r²SCAN gives W at the coherent twin boundary of a Σ3 (111)[1-10] symmetric tilt bicrystal of fcc Rh (substituting for Rh, 3.2 solute atoms per nm²) a shortest W-Rh distance of 2.66 Å, a Bader charge of the W solute of 1.16 e and an expansion normal to the boundary, relative to the clean one of 0.03 Å.